rutile TiO2, Zn(i), at the chemical-potential limit giving the lowest formation energy, Δμ(Zn) = 0 eV (elemental reference)
functional: r2SCAN with HSE06 band edges
remark: a lower state may be missing; not checked against measurements
defect formation energy at the valence band maximum (q = +2): -4.23 eV
formation energy (EF = Eg/2): -0.85 eV

wurtzite BeO, B(i), at the chemical-potential limit giving the lowest formation energy, Δμ(B) = 0 eV (elemental reference)
functional: r2SCAN with HSE06 band edges
remark: a lower state may be missing; an unsure finite-size correction; not checked against measurements
defect formation energy at the valence band maximum (q = -3): 30.89 eV

monoclinic ordered Sc0.125Al0.875N in Cm, No. 8, Ti(Al), ordered alloy, lattice site 2a, coordination shell N ×4 at avg. 1.91 Å, best-case growth for forming this defect, Δμ(Ti) = -1.01 eV, Δμ(Al) = -0.31 eV w.r.t. the pure elements
functional: r2SCAN with HSE06 band edges
remark: the host itself is unstable; the chemical potentials are unsure; an unsure finite-size correction; not checked against measurements
defect formation energy at the valence band maximum (q = -3): 17.64 eV

tetragonal ordered Ge0.25Si0.75 in P-4m2, No. 115, Ru(i), atomically ordered alloy, growth limit most favourable to defect formation, ruthenium chemical potential of -1.7 eV measured from the element
functional: r2SCAN with HSE06 band edges
remark: a lower state may be missing; the defect may not keep this charge in a larger cell; not checked against measurements
defect formation energy at the valence band maximum (q = +2): 3.38 eV

tetragonal ZrO2 in P4_2/nmc, No. 137, Rh(Zr), optimal growth conditions for doping, Rh at -0.32 eV and Zr at -8.6 eV on a chemical-potential scale where the pure elements are 0
functional: r2SCAN with HSE06 band edges
remark: not checked against measurements
defect formation energy at the valence band maximum (q = 0): 1.84 eV
defect formation energy at the valence band maximum (q = -1): 4.59 eV
defect formation energy at the valence band maximum (q = -2): 8.67 eV
defect formation energy at the valence band maximum (q = -3): 12.02 eV
defect formation energy at the valence band maximum (q = -4): 16.91 eV
defect formation energy at the valence band maximum (q = -5): 21.65 eV

2H-MoSe2 in P63/mmc, Cr on Mo's site, in the growth that favours it most, with chemical potentials relative to the elements of -2.11 eV for Cr and -2.27 eV for Mo
functional: r2SCAN+rVV10 with HSE06 band edges
remark: a lower state may be missing; not checked against measurements
defect formation energy at the valence band maximum (q = 0): 0.95 eV
formation energy (EF = Eg/2): 0.95 eV

monoclinic As2Se3 in C2/m, No. 12, Si(As), Wyckoff 4i, first shell of 6 Se, mean neighbour distance 2.68 Å, at the chemical-potential limit most favourable to the defect (Si: -1.1 eV, As: 0 eV, zero = pure element)
functional: r2SCAN+rVV10 with HSE06 band edges
remark: not checked against measurements
defect formation energy at the valence band maximum (q = +1): 0.14 eV
formation energy (EF = Eg/2): 0.67 eV

tetragonal GeO2, C(i), at the chemical-potential limit giving the lowest formation energy, Δμ(C) = 0 eV (elemental reference)
functional: r2SCAN with HSE06 band edges
remark: a lower state may be missing; an unsure finite-size correction; not checked against measurements
defect formation energy at the valence band maximum (q = +4): -3.45 eV

In4AsP3 in P-43m, interstitial Ti, an ordered alloy, in the growth that favours it most, with chemical potentials relative to the elements of -1.98 eV for Ti
functional: r2SCAN+rVV10 with HSE06 band edges
remark: a lower state may be missing; not checked against measurements
defect formation energy at the valence band maximum (q = +3): 1.16 eV
defect formation energy at the valence band maximum (q = +2): 1.63 eV
defect formation energy at the valence band maximum (q = +1): 2.60 eV
formation energy (EF = Eg/2): 2.77 eV

zinc-blende BAs, Cl(As), optimal growth conditions for doping, Cl at -1.41 eV and As at 0 eV on a chemical-potential scale where the pure elements are 0
functional: r2SCAN with HSE06 band edges
remark: not checked against measurements
defect formation energy at the valence band maximum (q = +2): 4.27 eV
defect formation energy at the valence band maximum (q = +1): 4.61 eV
defect formation energy at the valence band maximum (q = -1): 7.36 eV

CuAu-ordered GaAlAs2 in P-4m2, Ir on Al's site, an ordered alloy, with the pure elements as reservoirs
functional: HSE06
remark: a hybrid suits this metal reservoir poorly; not checked against measurements
defect formation energy at the valence band maximum (q = +2): 1.87 eV
defect formation energy at the valence band maximum (q = -1): 3.80 eV

cubic ordered In0.75Al0.25As in P-43m, No. 215, Mg(Al), alloy with ordered site occupancies, growth conditions best suited to forming the defect, μ_Mg − μ_Mg(elemental) = -1.26 eV, μ_Al − μ_Al(elemental) = -1.15 eV
functional: r2SCAN+rVV10 with HSE06 band edges
remark: not checked against measurements
defect formation energy at the valence band maximum (q = -1): 0.95 eV
formation energy (EF = Eg/2): 0.43 eV

bixbyite Y2O3, F(i), at the chemical-potential limit giving the lowest formation energy, Δμ(F) = -3.5 eV (elemental reference)
functional: r2SCAN with HSE06 band edges
remark: a lower state may be missing; not checked against measurements
defect formation energy at the valence band maximum (q = -1): 2.65 eV
formation energy (EF = Eg/2): -0.17 eV

β-Si3N4, Fe(Si), optimal growth conditions for doping, Fe at 0 eV and Si at -1.6 eV on a chemical-potential scale where the pure elements are 0
functional: r2SCAN with HSE06 band edges
remark: not checked against measurements
defect formation energy at the valence band maximum (q = +1): 2.86 eV
defect formation energy at the valence band maximum (q = 0): 3.36 eV
defect formation energy at the valence band maximum (q = -1): 4.59 eV
defect formation energy at the valence band maximum (q = -2): 8.64 eV
formation energy (EF = Eg/2): 1.71 eV

zinc-blende BP in F-43m, Sn on B's site, in the growth that favours it most, with chemical potentials relative to the elements of 0 eV for Sn and -0.86 eV for B
functional: r2SCAN with HSE06 band edges
remark: not converged with the cell's size; not checked against measurements
defect formation energy at the valence band maximum (q = +1): 3.14 eV
formation energy (EF = Eg/2): 4.12 eV

Ge, La(Ge), optimal growth conditions for doping, La at -2.26 eV and Ge at 0 eV on a chemical-potential scale where the pure elements are 0
functional: r2SCAN with HSE06 band edges
remark: an unsure finite-size correction; not converged with the cell's size; not checked against measurements
defect formation energy at the valence band maximum (q = +1): 2.69 eV
defect formation energy at the valence band maximum (q = 0): 3.08 eV
defect formation energy at the valence band maximum (q = -1): 3.49 eV
formation energy (EF = Eg/2): 3.07 eV

h-BN in P6_3/mmc, No. 194, Mg(i), at the chemical-potential limit giving the lowest formation energy, Δμ(Mg) = 0 eV (elemental reference)
functional: r2SCAN+rVV10 with HSE06 band edges
remark: a lower state may be missing; not checked against measurements
defect formation energy at the valence band maximum (q = +1): 0.99 eV

orthorhombic HfO2 in Pca2_1, No. 29, Ag(Hf), Δμi = 0 for all elements, relative to the elemental phases
functional: HSE06
remark: a hybrid suits this metal reservoir poorly; not checked against measurements
defect formation energy at the valence band maximum (q = -3): 19.71 eV

AlN, B(i), at the chemical-potential limit giving the lowest formation energy, Δμ(B) = 0 eV (elemental reference)
functional: r2SCAN with HSE06 band edges
remark: a lower state may be missing; not checked against measurements
defect formation energy at the valence band maximum (q = +2): -0.16 eV
defect formation energy at the valence band maximum (q = +1): 2.47 eV
defect formation energy at the valence band maximum (q = 0): 6.48 eV
defect formation energy at the valence band maximum (q = -1): 10.97 eV
defect formation energy at the valence band maximum (q = -2): 16.09 eV
formation energy (EF = Eg/2): 5.27 eV

γ-InSe, S(Se), at the 3a Wyckoff position, CN = 3 (In), d_avg = 2.65 Å, growth conditions most favourable for incorporation, Δμ(S) = -1.41 eV, Δμ(Se) = -1.31 eV, zero = pure element
functional: r2SCAN+rVV10 with HSE06 band edges
remark: not checked against measurements
defect formation energy at the valence band maximum (q = 0): 0.05 eV
formation energy (EF = Eg/2): 0.05 eV

monoclinic ordered Ga0.125Al0.875N in Cm, No. 8, Si(i), atomically ordered alloy, growth limit most favourable to defect formation, silicon chemical potential of -1.24 eV measured from the element
functional: r2SCAN with HSE06 band edges
remark: a lower state may be missing; not checked against measurements
defect formation energy at the valence band maximum (q = +1): 7.09 eV
defect formation energy at the valence band maximum (q = 0): 10.36 eV
defect formation energy at the valence band maximum (q = -1): 14.60 eV
defect formation energy at the valence band maximum (q = -2): 19.17 eV

diamond (C), K(C), optimal growth conditions for doping, K at -0.47 eV and C at 0.12 eV on a chemical-potential scale where the pure elements are 0
functional: r2SCAN with HSE06 band edges
remark: not converged with the cell's size; an unsure finite-size correction; not checked against measurements
defect formation energy at the valence band maximum (q = -3): 33.71 eV

zinc-blende AlAs in F-43m, interstitial F, in the growth that favours it most, with chemical potentials relative to the elements of -4.75 eV for F
functional: r2SCAN with HSE06 band edges
remark: a lower state may be missing; not checked against measurements
defect formation energy at the valence band maximum (q = +1): 2.04 eV
defect formation energy at the valence band maximum (q = -1): 2.91 eV
formation energy (EF = Eg/2): 1.87 eV

orthorhombic ordered Hf0.5Zr0.5O2 in Cmmm, No. 65, Cr(i), at the chemical-potential limit giving the lowest formation energy, Δμ(Cr) = 0 eV (elemental reference)
functional: r2SCAN with HSE06 band edges
remark: a lower state may be missing; the defect may not keep this charge in a larger cell; an unsure finite-size correction; not checked against measurements
defect formation energy at the valence band maximum (q = +6): -9.97 eV

α-quartz SiO2 in P3_221, No. 154, Ga(Si), optimal growth conditions for doping, Ga at -3.57 eV and Si at -6.86 eV on a chemical-potential scale where the pure elements are 0
functional: r2SCAN with HSE06 band edges
remark: not converged with the cell's size; not checked against measurements
defect formation energy at the valence band maximum (q = -1): 4.59 eV
formation energy (EF = Eg/2): 0.69 eV

sinoite (Si2ON2), P(i), Δμi = 0 for all elements, relative to the elemental phases
functional: HSE06
remark: a lower state may be missing; not checked against measurements
defect formation energy at the valence band maximum (q = -1): 8.42 eV
defect formation energy at the valence band maximum (q = -3): 19.44 eV

trigonal Te in P3121, interstitial Al, in the growth that favours it most, with chemical potentials relative to the elements of -1.34 eV for Al
functional: r2SCAN+rVV10 with HSE06 band edges
remark: an unsure finite-size correction; a lower state may be missing; not checked against measurements
defect formation energy at the valence band maximum (q = +3): 1.23 eV
defect formation energy at the valence band maximum (q = +2): 1.51 eV
defect formation energy at the valence band maximum (q = +1): 1.74 eV
defect formation energy at the valence band maximum (q = 0): 2.20 eV
defect formation energy at the valence band maximum (q = -1): 2.84 eV
formation energy (EF = Eg/2): 2.04 eV

InAs, Bi(In), optimal growth conditions for doping, Bi at 0 eV and In at -0.64 eV on a chemical-potential scale where the pure elements are 0
functional: r2SCAN+rVV10 with HSE06 band edges
remark: a lower state may be missing; not checked against measurements
defect formation energy at the valence band maximum (q = +2): 0.60 eV
defect formation energy at the valence band maximum (q = +1): 0.66 eV
formation energy (EF = Eg/2): 0.87 eV

rhombohedral ZnInGaO4 in R3m, No. 160, Sb(Zn), optimal growth conditions for doping, Sb at 0 eV and Zn at -0.92 eV on a chemical-potential scale where the pure elements are 0
functional: r2SCAN with HSE06 band edges
remark: an unsure finite-size correction; not checked against measurements
defect formation energy at the valence band maximum (q = +3): -5.64 eV
formation energy (EF = Eg/2): -1.10 eV

cubic ordered Mg0.125Zn0.875Se in F-43m, No. 216, Ti(Mg), alloy with ordered site occupancies, growth conditions best suited to forming the defect, μ_Ti − μ_Ti(elemental) = -0.95 eV, μ_Mg − μ_Mg(elemental) = -1.26 eV
functional: r2SCAN with HSE06 band edges
remark: not checked against measurements
defect formation energy at the valence band maximum (q = +2): -1.45 eV
defect formation energy at the valence band maximum (q = +1): -0.65 eV
defect formation energy at the valence band maximum (q = 0): 0.99 eV
formation energy (EF = Eg/2): 0.59 eV

tetragonal BaTiO3 in P4mm, No. 99, Na(Ba), optimal growth conditions for doping, Na at -2.38 eV and Ba at -5.72 eV on a chemical-potential scale where the pure elements are 0
functional: r2SCAN with HSE06 band edges
remark: the perfect host is probably unstable at 0 K; not checked against measurements
defect formation energy at the valence band maximum (q = +1): 1.29 eV
defect formation energy at the valence band maximum (q = -1): 2.17 eV
formation energy (EF = Eg/2): 0.51 eV

GaSb, C(Ga), optimal growth conditions for doping, C at 0 eV and Ga at -0.42 eV on a chemical-potential scale where the pure elements are 0
functional: r2SCAN+rVV10 with HSE06 band edges
remark: an unsure finite-size correction; not checked against measurements
defect formation energy at the valence band maximum (q = -1): 4.81 eV